Relaxed structures from a DFT study of an As vacancy near the interface of HfO2 on GaAs(110)

They can include metastable forms and reference structures, such as a clean host or a free molecule. Learned potentials proposed many of the starting structures, and made any amorphous part.

A periodic cell (As47Ga48H4Hf39O78, charge -2, net moment 1 μB), relaxed in r2SCAN:
216
Lattice="11.3358 0 0 0 12.0234 0 -0.0142 0.5917 27.5038" pbc="T T T"
As 7.036 0.116 0.005
Ga 8.185 2.284 0.085
As 6.863 4.383 0.248
As 1.272 0.11 0.352
Ga 2.829 2.06 0.445
As 1.312 4.046 0.41
Ga 8.701 10.38 0.469
Ga 8.488 6.163 0.6
As 7.329 8.328 0.648
Ga 2.694 10.157 0.588
As 1.335 8.072 0.742
Ga 2.649 6.007 0.789
Ga 5.845 0.203 2.218
As 9.791 2.191 2.188
Ga 11.333 0.241 2.423
As 4.288 2.136 2.42
Ga 11.291 4.101 2.443
Ga 5.657 4.189 2.403
As 4.309 10.257 2.405
As 4.311 6.215 2.513
As 9.921 6.153 2.55
Ga 5.692 8.251 2.513
As 9.941 10.258 2.557
Ga 11.243 8.207 2.691
Ga 8.493 2.177 4.31
As 1.396 0.236 4.448
As 7.051 0.191 4.378
Ga 2.888 2.184 4.441
As 1.427 4.175 4.405
As 7.052 4.167 4.421
Ga 2.833 10.262 4.425
Ga 2.825 6.207 4.489
Ga 8.446 6.176 4.507
As 7.07 8.216 4.518
Ga 8.469 10.239 4.511
As 1.43 8.228 4.563
As 9.884 2.208 6.347
Ga 5.638 0.204 6.406
Ga 5.634 4.192 6.448
Ga 11.323 4.203 6.404
Ga 11.311 0.216 6.48
As 4.217 2.196 6.473
As 4.227 6.209 6.491
As 9.888 6.207 6.472
Ga 5.614 8.239 6.498
Ga 11.304 8.22 6.539
As 4.191 10.24 6.464
As 9.895 10.228 6.501
As 7.038 0.203 8.41
Ga 8.449 2.215 8.361
As 1.387 4.216 8.395
As 1.34 0.228 8.522
Ga 2.8 2.203 8.496
As 7.023 4.211 8.452
Ga 2.801 6.215 8.508
Ga 8.422 6.225 8.456
As 1.369 8.208 8.529
As 7.019 8.249 8.496
Ga 2.752 10.249 8.492
Ga 8.469 10.24 8.513
As 9.866 2.246 10.35
Ga 5.594 0.234 10.41
Ga 11.269 4.262 10.362
As 4.141 2.197 10.511
Ga 5.588 4.17 10.479
As 4.191 6.216 10.521
As 9.771 6.208 10.469
Ga 11.238 8.173 10.516
Ga 5.552 8.256 10.49
As 9.917 10.231 10.512
As 4.137 10.263 10.504
Ga 11.307 0.267 10.609
Ga 8.339 2.365 12.253
As 1.377 4.198 12.292
As 7.103 12.256 12.35
Ga 8.16 6.162 12.381
As 1.322 8.2 12.515
As 6.88 8.255 12.528
Ga 8.457 10.177 12.486
Ga 2.601 10.302 12.484
As 6.761 4.16 12.608
Ga 2.771 6.181 12.571
As 1.399 0.398 12.658
Ga 3.094 2.399 12.855
Ga 5.903 10.886 13.94
Ga 11.173 4.483 14.107
As 9.903 2.341 14.165
As 9.569 6.277 14.353
Ga 11.09 8.192 14.392
Ga 5.352 8.044 14.541
Ga 4.981 3.438 14.596
As 3.727 10.074 14.613
Ga 11.121 12.252 14.565
As 4.008 6.022 14.687
As 9.72 10.253 14.705
H 8.831 2.469 15.216
O 0.913 4.876 15.529
O 6.366 11.262 15.733
H 6.293 8.355 15.752
O 0.45 7.93 16.272
O 7.224 4.184 16.402
O 0.162 0.681 16.468
Hf 1.7 6.146 16.665
Hf 4.457 11.68 16.732
Hf 8.506 5.605 16.777
O 9.802 4.1 17.104
O 8.726 7.974 17.214
Hf 7.537 11.74 17.244
O 3.126 1.082 17.324
O 5.876 1.08 17.329
Hf 10.379 9.058 17.324
O 8.558 1.495 17.399
O 3.055 4.623 17.372
Hf 10.522 2.329 17.548
O 6.58 6.447 17.582
O 2.77 10.618 17.567
Hf 6.85 2.769 17.662
Hf 4.747 5.713 17.848
O 3.416 7.267 17.77
O 9.169 10.733 17.865
O 5.362 10.478 18.111
Hf 1.3 12.073 18.052
O 1.125 2.37 18.211
Hf 3.166 2.877 18.349
O 5.138 3.655 18.293
O 0.738 5.676 18.286
Hf 3.624 9.12 18.586
O 0.266 10.247 18.632
O 8.816 5.947 18.761
Hf 7.596 7.665 18.928
O 10.781 0.812 19.086
O 10.569 7.872 19.052
O 7.294 11.859 19.292
O 5.469 8.252 19.425
O 7.304 3.157 19.64
Hf 10.663 5.815 19.592
O 10.496 3.442 19.673
Hf 9.293 11.614 19.78
O 4.971 5.464 19.899
O 2.164 8.787 19.925
O 7.856 9.443 19.932
O 1.983 0.647 19.951
O 4.378 2.027 20.049
O 2.298 3.737 19.997
Hf 6.071 10.391 20.121
O 3.901 10.431 20.264
Hf 0.204 8.977 20.385
Hf 0.762 2.347 20.465
Hf 5.537 3.516 20.727
O 7.358 6.893 20.803
O 8.999 1.261 20.99
Hf 8.854 3.391 20.967
O 0.694 6.459 21.044
O 10.32 10.504 21.092
Hf 3.565 0.489 21.2
O 9.511 5.279 21.242
Hf 5.352 6.977 21.212
O 5.555 11.889 21.447
Hf 2.307 5.192 21.496
O 3.379 7.073 21.548
O 10.041 7.98 21.751
Hf 3.118 9.169 21.839
O 5.308 8.972 21.887
O 0.141 1.281 22.109
O 0.948 3.694 22.076
O 4.142 4.259 22.088
O 7.266 4.377 22.057
O 1.148 8.915 22.301
O 2.888 1.822 22.512
O 5.974 2.295 22.502
Hf 8.271 6.315 22.537
O 8.042 11.241 22.472
O 3.118 11.07 22.666
Hf 9.326 9.626 22.78
O 9.367 2.982 22.885
Hf 9.608 0.836 22.952
O 5.957 6.588 23.123
Hf 0.234 7.222 23.098
Hf 6.376 12.295 23.232
O 1.789 5.852 23.34
O 7.79 8.395 23.309
O 10.04 6.03 23.644
Hf 0.961 2.406 23.728
Hf 4.251 3.045 23.782
O 10.282 11.127 23.829
Hf 5.868 8.71 23.892
Hf 7.609 3.247 23.954
O 3.597 8.823 23.975
O 7.892 1.237 24.13
O 10.301 8.577 24.234
O 5.668 10.672 24.242
O 4.696 1.014 24.379
O 7.841 5.365 24.454
O 4.029 5.103 24.635
Hf 3.542 11.456 24.594
O 10.755 1.441 24.663
O 1.814 12.465 24.727
O 2.497 3.223 24.753
O 5.902 3.562 24.897
O 0.228 4.203 24.896
Hf 5.829 5.723 25.11
Hf 2.09 5.247 25.247
O 0.959 7.258 25.177
Hf 9.86 5.078 25.394
O 1.024 9.852 25.393
Hf 0.073 11.69 25.442
O 5.729 7.649 25.534
Hf 2.621 8.547 25.694
O 8.811 3.407 25.787
Hf 10.788 8.583 26.123
O 3.496 10.335 26.336
O 3.178 6.747 26.428
O 9.772 6.782 26.581
O 10.048 10.431 26.622
H 3.853 2.629 26.785
H 6.398 8.899 26.967

A periodic cell (As47Ga48H4Hf39O78, charge -2, net moment 1 μB), relaxed in r2SCAN:
216
Lattice="11.3358 0 0 0 12.0234 0 -0.0142 0.5917 27.5038" pbc="T T T"
Ga 8.213 2.306 0.058
As 1.228 0.108 0.325
As 6.892 4.397 0.26
Ga 2.801 2.054 0.413
As 1.293 4.048 0.387
Ga 8.695 10.392 0.437
Ga 8.499 6.183 0.576
As 7.327 8.345 0.64
Ga 2.633 10.147 0.593
As 1.258 8.078 0.711
Ga 2.598 6.031 0.775
Ga 5.825 0.221 2.185
As 9.784 2.207 2.178
Ga 11.311 0.254 2.403
As 4.268 2.151 2.39
Ga 11.287 4.113 2.425
Ga 5.635 4.206 2.371
As 4.287 10.271 2.376
As 4.287 6.234 2.478
As 9.919 6.167 2.535
Ga 5.674 8.266 2.486
As 9.921 10.275 2.539
Ga 11.22 8.227 2.681
Ga 8.472 2.195 4.28
As 1.391 0.248 4.418
As 7.03 0.209 4.353
Ga 2.878 2.199 4.409
As 1.42 4.192 4.391
As 7.031 4.185 4.386
Ga 2.833 10.277 4.4
Ga 2.812 6.228 4.455
Ga 8.429 6.189 4.473
As 7.055 8.228 4.49
As 1.423 8.25 4.543
Ga 8.446 10.257 4.486
As 9.872 2.225 6.312
Ga 5.635 0.222 6.389
Ga 11.299 0.231 6.436
As 4.214 2.215 6.436
Ga 5.62 4.222 6.401
Ga 11.303 4.222 6.38
As 9.881 6.23 6.437
As 4.199 10.254 6.434
As 4.203 6.233 6.462
Ga 5.616 8.243 6.474
Ga 11.29 8.249 6.512
As 9.877 10.249 6.475
Ga 8.452 2.236 8.327
As 7.043 0.22 8.396
Ga 2.76 2.221 8.416
As 1.372 4.24 8.375
As 7.03 4.236 8.385
Ga 8.461 6.231 8.446
Ga 2.759 10.269 8.445
As 1.323 0.235 8.477
Ga 2.759 6.264 8.463
As 7.034 8.248 8.47
As 1.334 8.266 8.518
Ga 8.459 10.251 8.491
As 9.857 2.268 10.326
Ga 5.537 4.244 10.348
Ga 5.61 0.238 10.406
As 4.16 2.216 10.386
Ga 0.035 4.214 10.421
As 9.892 6.223 10.435
As 4.175 6.276 10.443
Ga 5.561 8.303 10.45
Ga 11.235 0.254 10.524
Ga 11.244 8.261 10.548
As 4.117 10.286 10.463
As 9.81 10.279 10.55
Ga 8.312 2.293 12.22
As 6.883 4.267 12.341
Ga 8.342 6.248 12.332
As 1.526 4.137 12.382
As 6.958 8.299 12.444
As 6.897 0.328 12.498
Ga 2.871 6.216 12.545
As 1.334 8.173 12.547
Ga 2.627 10.276 12.485
Ga 2.985 2.05 12.58
Ga 8.344 10.3 12.567
As 1.241 12.28 12.6
Ga 4.852 0.832 13.932
As 9.851 2.287 14.114
Ga 11.194 4.416 14.144
As 9.534 6.172 14.425
Ga 11.069 8.089 14.425
Ga 5.507 8.535 14.436
As 4.038 10.482 14.41
Ga 6.229 5.154 14.591
As 4.114 6.467 14.637
Ga 11.013 12.224 14.611
As 9.696 10.171 14.694
H 8.808 2.338 15.206
O 1.041 4.864 15.441
H 6.501 8.883 15.672
O 0.403 7.876 16.272
O 0.043 0.688 16.473
Hf 8.172 4.955 16.666
Hf 1.721 6.085 16.711
O 6.641 12.092 16.665
O 7.205 3.277 16.784
O 9.893 3.977 16.825
Hf 4.461 11.835 16.772
O 2.842 1.097 16.934
O 3.174 4.597 17.344
O 8.389 8.447 17.268
Hf 10.369 9.073 17.318
O 6.475 6.104 17.484
Hf 7.32 10.379 17.478
Hf 10.609 2.358 17.578
O 2.813 10.679 17.602
O 3.212 7.285 17.731
O 5.283 10.104 17.722
O 9.256 10.784 17.871
Hf 6.85 1.849 18.049
Hf 1.362 12.122 17.962
O 4.917 1.285 18.067
O 8.885 1.488 18.146
O 1.212 2.467 18.184
Hf 4.632 5.743 18.182
Hf 3.356 2.732 18.321
O 0.702 5.57 18.256
O 8.828 5.886 18.45
Hf 3.658 9.11 18.531
O 0.296 10.197 18.503
O 5.189 3.772 18.628
Hf 7.441 7.391 18.757
O 10.509 7.887 19
O 11.084 0.839 19.221
O 5.267 7.667 19.231
O 7.184 11.827 19.271
O 7.343 9.338 19.425
Hf 10.628 5.854 19.53
Hf 9.337 11.95 19.528
O 10.512 3.484 19.658
O 2.192 0.748 19.813
O 7.217 2.884 19.863
O 2.161 8.987 19.945
O 2.403 3.739 19.959
O 4.539 5.41 20.244
O 4.187 10.372 20.234
O 4.361 2.097 20.346
Hf 0.149 9.077 20.317
Hf 0.853 2.434 20.358
Hf 6.24 10.545 20.621
O 7.313 6.877 20.745
Hf 5.496 3.574 20.802
Hf 8.841 3.386 20.935
O 10.126 10.545 20.912
O 0.705 6.426 20.998
O 8.992 1.261 21.066
O 9.425 5.325 21.112
Hf 3.507 0.564 21.304
Hf 5.319 6.986 21.254
Hf 2.442 5.189 21.455
O 3.349 7.184 21.639
O 5.449 12.107 21.65
O 10.035 8.023 21.659
Hf 3.096 9.206 21.8
O 5.351 8.951 21.901
O 0.27 1.315 22.046
O 1.036 3.735 22.038
O 7.267 4.385 22.063
O 1.098 8.971 22.246
O 7.587 10.845 22.237
O 4.108 4.191 22.318
Hf 8.249 6.3 22.513
O 2.903 1.819 22.702
Hf 9.279 9.623 22.679
O 3.09 11.062 22.669
O 6.041 2.327 22.762
Hf 9.792 0.958 22.907
O 9.408 3.061 22.871
Hf 0.259 7.218 22.998
O 5.951 6.561 23.151
O 1.851 5.892 23.318
O 7.808 8.317 23.293
Hf 6.358 12.311 23.402
O 10.043 6.046 23.551
Hf 1.062 2.485 23.681
O 10.137 11.169 23.751
Hf 7.609 3.211 23.93
Hf 5.896 8.693 23.93
Hf 4.301 3.034 23.976
O 3.611 8.879 24.003
O 8.02 1.157 24.054
O 10.285 8.601 24.142
O 7.876 5.336 24.426
O 5.677 10.633 24.355
O 4.708 0.959 24.525
O 10.854 1.484 24.609
Hf 3.535 11.389 24.623
O 0.248 4.254 24.828
O 4.076 5.084 24.79
O 1.832 12.401 24.79
O 2.493 3.249 24.859
O 5.995 3.569 25.042
O 0.919 7.274 25.129
Hf 2.091 5.291 25.223
Hf 5.892 5.707 25.151
Hf 9.868 5.084 25.326
O 0.973 9.865 25.345
Hf 0.052 11.695 25.407
O 5.786 7.64 25.563
Hf 2.567 8.557 25.669
O 8.869 3.398 25.791
Hf 10.736 8.585 26.03
O 3.134 6.797 26.427
O 3.447 10.309 26.372
O 9.742 6.785 26.525
O 10.01 10.441 26.567
H 3.871 2.575 26.795
H 6.391 8.923 26.966
As 7.031 0.734 27.489

A periodic cell (As47Ga48H4Hf39O78, charge -1), relaxed in r2SCAN:
216
Lattice="11.3358 0 0 0 12.0234 0 -0.0142 0.5917 27.5038" pbc="T T T"
As 7.06 0.12 0.015
Ga 8.217 2.279 0.103
As 1.258 0.117 0.306
As 6.9 4.38 0.275
As 1.339 4.049 0.438
Ga 2.847 2.06 0.466
Ga 8.707 10.382 0.499
Ga 8.517 6.161 0.631
Ga 2.67 10.162 0.573
As 1.295 8.088 0.708
As 7.353 8.321 0.659
Ga 2.642 6.039 0.795
Ga 5.864 0.203 2.232
As 9.832 2.191 2.213
Ga 0.043 0.245 2.425
Ga 5.679 4.184 2.426
As 4.324 10.254 2.381
As 4.308 2.131 2.462
Ga 0.001 4.095 2.483
As 4.335 6.22 2.509
Ga 5.72 8.253 2.526
As 9.967 6.147 2.57
As 9.979 10.265 2.574
Ga 11.274 8.211 2.708
Ga 8.54 2.176 4.339
As 7.096 0.191 4.386
As 1.488 4.17 4.448
As 7.094 4.165 4.439
Ga 2.895 10.26 4.434
As 1.453 0.231 4.465
Ga 2.945 2.177 4.526
Ga 2.886 6.203 4.515
Ga 8.499 6.17 4.531
As 7.126 8.216 4.524
Ga 8.524 10.245 4.542
As 1.492 8.226 4.564
Ga 5.711 0.205 6.427
As 9.956 2.203 6.378
Ga 0.06 0.22 6.519
Ga 0.066 4.19 6.46
Ga 5.702 4.187 6.479
As 4.298 6.206 6.521
As 9.972 6.202 6.487
Ga 5.698 8.231 6.52
As 4.274 10.235 6.469
As 9.979 10.226 6.524
As 4.283 2.191 6.59
Ga 0.05 8.218 6.553
As 7.154 0.185 8.404
Ga 8.56 2.206 8.416
As 1.47 4.208 8.472
As 7.134 4.209 8.457
Ga 8.538 6.216 8.485
As 1.469 8.218 8.538
As 7.122 8.236 8.517
Ga 2.86 10.249 8.505
As 1.43 0.214 8.582
Ga 2.883 6.212 8.551
Ga 8.585 10.223 8.553
Ga 2.873 2.197 8.665
As 10.003 2.228 10.411
Ga 5.683 4.206 10.445
Ga 5.713 12.231 10.379
Ga 0.126 4.228 10.521
As 9.963 6.2 10.466
Ga 0.041 8.186 10.545
Ga 5.631 8.262 10.488
As 4.209 10.258 10.534
As 4.272 6.221 10.57
As 10.023 10.234 10.572
Ga 0.118 0.246 10.717
As 4.326 2.193 10.704
Ga 8.481 2.288 12.308
As 7.219 12.195 12.317
As 1.656 4.008 12.419
As 7.073 4.253 12.438
Ga 8.411 6.268 12.356
As 7.017 8.254 12.481
Ga 8.549 10.151 12.533
Ga 2.65 10.257 12.541
As 1.432 8.132 12.566
Ga 2.877 6.115 12.668
As 1.588 0.411 12.755
Ga 4.127 2.172 13.341
Ga 5.397 12.011 13.887
Ga 0.02 4.518 14.075
As 10.032 2.331 14.231
Ga 5.503 4.207 14.375
As 9.668 6.237 14.413
Ga 11.149 8.204 14.402
Ga 5.655 8.235 14.545
As 4.033 10.073 14.501
Ga 11.192 12.211 14.524
As 9.79 10.217 14.691
As 4.245 6.253 14.786
H 8.958 2.304 15.305
O 1.114 5.049 15.441
O 6.334 11.696 15.573
H 6.618 8.496 15.748
O 6.923 4.111 15.898
O 0.387 8.025 16.315
O 0.04 0.706 16.483
Hf 4.36 11.837 16.609
Hf 8.262 5.586 16.665
Hf 1.53 6.264 16.809
O 3.05 1.245 17.227
O 8.628 7.923 17.189
O 9.011 3.816 17.259
Hf 10.211 9.079 17.291
Hf 7.226 11.644 17.321
O 5.806 1.208 17.412
O 6.494 6.306 17.41
Hf 10.356 2.322 17.547
O 2.724 10.769 17.518
O 8.49 1.317 17.61
Hf 6.877 2.879 17.556
O 2.856 4.899 17.679
O 3.19 7.48 17.654
O 5.047 3.778 17.82
O 5.366 10.506 17.808
O 8.953 10.674 17.787
Hf 4.598 5.936 17.961
Hf 1.27 12.214 17.992
O 1.051 2.473 18.149
O 0.229 5.534 18.059
Hf 3.171 3.005 18.327
Hf 3.678 9.273 18.487
O 8.691 5.952 18.687
O 0.038 10.442 18.661
Hf 7.405 7.575 18.881
O 10.594 7.954 19.037
O 10.778 0.954 19.077
O 5.254 7.782 19.21
O 7.233 11.811 19.43
O 7.127 3.228 19.615
O 10.387 3.479 19.641
Hf 10.508 5.949 19.611
Hf 9.313 11.696 19.566
O 1.938 0.715 19.906
O 4.897 5.239 19.949
O 2.124 9.063 19.855
O 7.675 9.285 19.851
O 4.319 2.137 19.996
O 2.227 3.748 20.016
O 4.162 10.372 20.214
Hf 0.136 9.164 20.348
Hf 0.684 2.428 20.382
Hf 6.255 10.49 20.582
O 7.234 6.832 20.795
O 8.912 1.256 20.937
Hf 8.748 3.397 20.884
Hf 5.502 3.457 20.917
O 0.641 6.393 21.026
O 10.111 10.617 21.072
Hf 3.466 0.587 21.205
O 9.381 5.289 21.203
Hf 5.242 6.806 21.225
O 3.268 7.069 21.432
Hf 2.237 5.167 21.523
O 5.403 12.115 21.565
O 10.02 8.047 21.669
Hf 3.1 9.166 21.735
O 5.271 8.834 21.853
O 0.156 1.277 22.04
O 0.867 3.697 22.083
O 7.193 4.34 22.086
O 4.081 4.277 22.21
O 1.113 8.927 22.221
O 7.512 10.857 22.291
Hf 8.158 6.264 22.546
O 2.877 1.864 22.558
O 3.033 11.068 22.553
O 5.913 2.318 22.671
Hf 9.175 9.582 22.721
Hf 9.658 0.896 22.824
O 9.303 2.988 22.814
Hf 0.185 7.249 23.043
O 5.852 6.509 23.153
O 7.724 8.272 23.317
O 1.76 5.885 23.358
Hf 6.244 12.274 23.356
O 9.975 6.054 23.594
Hf 0.94 2.417 23.709
O 10.013 11.148 23.784
Hf 4.212 3.048 23.925
Hf 5.787 8.652 23.885
O 3.516 8.822 23.924
O 7.895 1.135 24.01
Hf 7.583 3.182 23.974
O 10.233 8.603 24.173
O 5.525 10.608 24.269
O 4.582 0.963 24.462
O 7.795 5.326 24.453
Hf 3.404 11.394 24.54
O 10.704 1.455 24.576
O 1.707 12.449 24.651
O 2.414 3.216 24.812
O 3.994 5.049 24.76
O 0.17 4.231 24.885
O 5.906 3.534 24.985
O 0.877 7.284 25.148
Hf 5.808 5.687 25.172
Hf 2.021 5.256 25.271
O 0.947 9.884 25.313
Hf 9.797 5.092 25.355
Hf 11.289 11.681 25.381
O 5.683 7.626 25.542
Hf 2.542 8.546 25.657
O 8.8 3.373 25.757
Hf 10.724 8.583 26.071
O 3.413 10.324 26.294
O 3.107 6.776 26.405
O 9.739 6.784 26.553
O 10.009 10.441 26.595
H 3.89 2.64 26.816
H 6.435 8.887 26.968

A periodic cell (As47Ga48H4Hf39O78, charge -1), relaxed in r2SCAN:
216
Lattice="11.3358 0 0 0 12.0234 0 -0.0142 0.5917 27.5038" pbc="T T T"
Ga 8.222 2.307 0.096
As 1.232 0.119 0.305
As 6.899 4.401 0.274
Ga 2.804 2.067 0.413
As 1.286 4.06 0.389
Ga 8.691 10.401 0.445
Ga 8.497 6.198 0.59
As 7.321 8.354 0.633
Ga 2.64 10.157 0.571
As 1.258 8.096 0.701
Ga 2.592 6.047 0.775
Ga 5.82 0.224 2.196
As 9.79 2.21 2.192
Ga 11.32 0.256 2.397
As 4.266 2.156 2.395
Ga 11.284 4.124 2.431
Ga 5.632 4.212 2.384
As 4.282 10.276 2.37
As 4.284 6.241 2.478
As 9.92 6.177 2.543
Ga 5.672 8.273 2.484
As 9.923 10.281 2.544
Ga 11.226 8.235 2.681
Ga 8.468 2.194 4.291
As 7.025 0.21 4.369
As 1.389 0.253 4.424
Ga 2.877 2.201 4.419
As 1.423 4.197 4.389
As 7.033 4.189 4.398
Ga 2.827 10.282 4.398
Ga 2.816 6.233 4.462
Ga 8.429 6.197 4.482
As 7.055 8.236 4.49
As 1.423 8.253 4.549
Ga 8.448 10.263 4.495
As 9.87 2.223 6.323
Ga 5.629 0.22 6.41
Ga 11.296 0.231 6.449
Ga 5.623 4.222 6.416
Ga 11.304 4.221 6.37
As 9.88 6.232 6.447
As 4.186 10.258 6.439
As 4.214 2.218 6.454
As 4.218 6.238 6.467
Ga 11.292 8.246 6.523
Ga 5.615 8.263 6.473
As 9.878 10.25 6.491
Ga 8.45 2.219 8.338
As 7.024 0.222 8.435
Ga 2.758 2.21 8.433
As 1.369 4.237 8.363
As 7.048 4.238 8.398
Ga 8.432 6.267 8.435
As 1.33 0.227 8.497
Ga 2.778 6.246 8.466
As 1.344 8.237 8.529
As 7.026 8.282 8.473
Ga 2.755 10.257 8.46
Ga 8.483 10.273 8.524
As 9.874 2.247 10.325
Ga 11.24 4.277 10.309
As 4.163 2.211 10.418
Ga 5.581 4.214 10.365
As 4.181 6.244 10.464
As 9.793 6.247 10.453
Ga 5.559 8.279 10.455
As 4.112 10.259 10.482
Ga 5.584 12.225 10.451
Ga 0.004 0.287 10.608
Ga 11.261 8.234 10.559
As 9.899 10.282 10.566
Ga 8.347 2.219 12.216
As 1.302 4.325 12.267
As 6.85 4.136 12.444
Ga 8.222 6.189 12.377
As 7.048 12.207 12.437
Ga 2.897 2.479 12.539
Ga 2.789 6.271 12.527
As 6.932 8.239 12.461
As 1.351 8.265 12.576
Ga 8.441 10.174 12.558
Ga 2.748 10.342 12.581
As 1.436 0.395 12.708
Ga 4.712 3.819 13.78
As 9.871 2.279 14.132
Ga 11.134 4.433 14.163
Ga 5.613 0.583 14.404
As 9.492 6.207 14.42
As 4.214 10.291 14.447
Ga 11.091 8.118 14.453
Ga 5.507 8.215 14.477
As 4.081 6.13 14.622
Ga 11.098 12.25 14.611
As 9.755 10.194 14.692
H 8.842 2.32 15.239
O 1.011 4.837 15.442
H 6.449 8.466 15.742
O 0.39 7.877 16.287
O 6.592 11.753 16.258
O 0.057 0.698 16.488
O 7.328 3.442 16.533
Hf 8.351 5.08 16.673
Hf 1.738 6.044 16.712
Hf 4.434 11.734 16.767
O 9.984 4.049 16.906
O 2.872 1.066 16.998
O 8.405 8.467 17.281
Hf 10.382 9.096 17.33
O 3.101 4.602 17.425
O 6.56 6.112 17.378
Hf 7.332 10.369 17.448
Hf 10.616 2.352 17.589
O 3.286 7.268 17.621
O 2.788 10.63 17.587
O 5.297 10.084 17.81
O 9.262 10.831 17.837
O 5.088 1.22 17.914
Hf 6.789 2.242 17.998
Hf 1.349 12.111 17.989
O 5.247 3.694 18.143
Hf 4.713 5.702 18.081
O 8.798 1.612 18.15
O 1.223 2.458 18.195
Hf 3.413 2.7 18.288
O 0.714 5.623 18.29
O 8.865 5.92 18.477
Hf 3.645 9.062 18.503
O 0.297 10.238 18.512
Hf 7.436 7.396 18.776
O 10.538 7.928 19.025
O 11.034 0.871 19.202
O 5.285 7.589 19.198
O 7.157 11.775 19.186
O 7.381 9.297 19.475
Hf 9.245 12.007 19.492
Hf 10.659 5.896 19.57
O 10.536 3.512 19.686
O 2.176 0.721 19.833
O 7.198 3.132 19.817
O 2.152 8.95 19.915
O 2.439 3.717 19.987
O 4.862 5.226 20.126
O 4.439 2.111 20.22
O 4.17 10.345 20.227
Hf 0.14 9.152 20.332
Hf 0.866 2.433 20.354
Hf 6.218 10.517 20.564
O 7.341 6.872 20.763
Hf 8.872 3.43 20.947
O 10.087 10.615 20.905
O 8.898 1.3 21.05
Hf 5.556 3.479 21.052
O 9.428 5.35 21.143
O 0.698 6.388 21.052
Hf 5.335 6.878 21.218
Hf 3.532 0.576 21.28
Hf 2.381 5.152 21.481
O 3.36 7.091 21.494
O 5.473 12.123 21.6
O 10.068 8.066 21.651
Hf 3.125 9.164 21.761
O 5.346 8.881 21.853
O 0.253 1.304 22.028
O 1.008 3.72 22.057
O 7.303 4.362 22.151
O 1.127 8.968 22.232
O 7.555 10.829 22.219
O 4.107 4.224 22.354
Hf 8.239 6.302 22.552
O 3.11 11.05 22.615
O 2.924 1.834 22.659
Hf 9.254 9.629 22.667
O 6.011 2.321 22.769
Hf 9.777 0.938 22.859
O 9.428 3.045 22.874
Hf 0.257 7.242 23.015
O 5.95 6.525 23.146
O 1.864 5.911 23.341
O 7.8 8.308 23.295
Hf 6.349 12.27 23.38
O 10.041 6.063 23.573
Hf 1.034 2.457 23.693
O 10.113 11.166 23.739
Hf 5.87 8.662 23.89
O 8.002 1.135 24.029
Hf 4.283 3.026 24.038
Hf 7.662 3.193 24
O 3.588 8.824 23.951
O 10.275 8.618 24.139
O 5.637 10.609 24.307
O 4.693 0.946 24.513
O 7.884 5.345 24.477
O 10.813 1.473 24.591
Hf 3.497 11.394 24.582
O 1.8 12.427 24.723
O 0.239 4.251 24.829
O 4.073 5.049 24.849
O 2.465 3.234 24.859
O 6.005 3.549 25.044
O 0.902 7.282 25.136
Hf 2.079 5.286 25.24
Hf 5.894 5.698 25.177
O 0.974 9.88 25.322
Hf 9.877 5.104 25.352
Hf 0.026 11.693 25.392
O 5.762 7.635 25.543
Hf 2.564 8.555 25.647
O 8.88 3.393 25.799
Hf 10.729 8.597 26.031
O 3.441 10.314 26.328
O 3.122 6.805 26.421
O 9.744 6.806 26.539
O 10.008 10.458 26.563
H 3.875 2.604 26.787
H 6.394 8.925 26.951
As 7.03 0.745 27.499
